Calculated properties

We ran optB88-vdW on the (100) surface of Ba2Mg6In [C2/m] (5.3 Å film) and found that its electronic density of states near the Fermi level (within about 0.2 eV) is 0.828 states/eV per atom.

We ran HSEsol on Bi$_{2}$Ge$_{3}$S$_{6}$ [Cm] and found that its electronic density of states near the Fermi level (within about 0.4 eV) is 0.146 states/eV per atom.

We ran r²SCAN+rVV10 on a neutral Nb-site vacancy (VNb) (site 3 of 7) in Nb$_{15}$Ta [Cmmm] (supercell size: 32 atoms) and found that its electronic density of states near the Fermi level (within about 0.4 eV) is 1.306 states/eV per atom.

We ran DFT (PBEsol) on Rh$_{4}$ScZnZr$_{2}$ [R$\bar{3}$m] and found that its electronic density of states near the Fermi level (within about 0.2 eV) is 0.627 states/eV per atom.

We ran DFT (PBEsol) on the (110) surface of Hf5MnRh4 [P4/mmm] (6.8 Å film) (remark: doubtful) and found that its electronic density of states near the Fermi level (within about 0.2 eV) is 0.901 states/eV per atom and its spin polarization near the Fermi level is -17.75 %.

We ran HSE06 hybrid DFT on the (110) facet of F$_{6}$K$_{2}$NaZn [Fm$\bar{3}$m] (5.9-Å-thick slab) and found that its electronic density of states near the Fermi level (within about 0.2 eV) is 0.411 states/eV per atom.

We ran DFT (PBEsol) on the (101) facet of Al$_{2}$BaTe$_{4}$ [P4/nbm] (13.1-Å-thick slab) and found that its CBM depth below vacuum is 3.67 eV.

When Ni substituting for Co (NiCo) (site 8 of 9) in Ag$_{7}$Co$_{9}$ [P3m1] (11.1% Ni doping) is calculated with r2SCAN meta-GGA, the electronic density of states near the Fermi level (within about 0.4 eV) is 0.666 states/eV per atom, the spin polarization near the Fermi level is -60.57 %, the net spin magnetization integrated over the cell is 15.71 μ_B and the maximum atom-resolved spin moment is 2.034 μ_B.

When AlC$_{2}$TaTi$_{2}$ [P$\bar{3}$m1] is calculated with PET-OMat-S (machine-learned potential), the shear modulus (VRH average) is 124.0 GPa, the isotropic Young's modulus in the Voigt–Reuss–Hill (VRH) scheme is 299.1 GPa, the C11 is 332.6 GPa, the C12 is 82.40 GPa, the C13 is 93.57 GPa and the C33 is 319.8 GPa.

When Zn substituting for Ga (ZnGa) in AlGaPd [I4mm] (on 1 of 9 sublattice sites) is calculated with DFT (PBEsol), the electronic density of states near the Fermi level (within about 0.4 eV) is 0.238 states/eV per atom.

We ran HSE06 hybrid DFT on the (010) surface of BaSr2RhO5 [Immm] (5.9 Å film) (remark: doubtful: it includes the strain energy of another functional's geometry) and found that its surface formation energy is 1.16 J/m².

When Al$_{3}$Cu$_{2}$Rh [P$\bar{3}$m1] is calculated with PET-OMat-S (machine-learned potential), the volume is 13.3 Å³/atom.